La3Al/a-SiO2 interface
functional: r2SCAN with HSE06 band edges
remark: a learned potential made the glass; doubtful
hole barrier: 6.058 eV